crystal & space group & method & result \\
\hline
Fe1 Rh2 Sc1 & P4/mmm & r2SCAN & resistivity times mean free path along worst axis 25.5 ×10⁻¹⁶ Ω m² \\
Al2 Nb1 Pt3 & P4/mmm & r2SCAN & resistivity times mean free path along worst axis 13.3 ×10⁻¹⁶ Ω m² \\
Mn3Bi2Se2 & C2/m & r2SCAN & resistivity times mean free path along worst axis 34.0 ×10⁻¹⁶ Ω m²; spin polarisation of current 90 % \\
Ba8 Ge2 P1 & C2/m & r2SCAN & resistivity times mean free path along worst axis 155 ×10⁻¹⁶ Ω m²; spin polarisation of current 14 % \\
Nb2CS2 & R-3m & r2SCAN+rVV10 & resistivity times mean free path along worst axis 79.8 ×10⁻¹⁶ Ω m² \\
Co5Ni & C2/m & r2SCAN & resistivity times mean free path along worst axis 7.31 ×10⁻¹⁶ Ω m²; spin polarisation of current 57 % \\
La2 Sr1 Zn9 & R-3m & r2SCAN & resistivity times mean free path along worst axis 15.1 ×10⁻¹⁶ Ω m² \\
Ir5 Rh4 & I4/mmm & r2SCAN & resistivity times mean free path along worst axis 5.04 ×10⁻¹⁶ Ω m² \\
Fe2 Rh1 & I4/mmm & r2SCAN & resistivity times mean free path along worst axis 11.2 ×10⁻¹⁶ Ω m²; spin polarisation of current 50 % \\
In5 Pd4 Sr2 & Fmmm & r2SCAN & resistivity times mean free path along worst axis 20.3 ×10⁻¹⁶ Ω m² \\
Ca1 In2 La1 Ni4 & Pmm2 & r2SCAN & resistivity times mean free path along worst axis 16.8 ×10⁻¹⁶ Ω m² \\
Au5 Ge2 Te7 & C2 & r2SCAN+rVV10 & resistivity times mean free path along worst axis 60.7 ×10⁻¹⁶ Ω m² \\
ordered V3W0.5Mo0.5 & Amm2 & r2SCAN & resistivity times mean free path along worst axis 15.0 ×10⁻¹⁶ Ω m² \\
Sb2 Sc3 Te1 & Immm & r2SCAN+rVV10 & resistivity times mean free path along worst axis 25.0 ×10⁻¹⁶ Ω m² \\
Mg1 Pd2 Sr8 & C2/m & r2SCAN & resistivity times mean free path along worst axis 36.9 ×10⁻¹⁶ Ω m² \\
Sr3Ni3Zn & Cmcm & r2SCAN & resistivity times mean free path along worst axis 31.0 ×10⁻¹⁶ Ω m² \\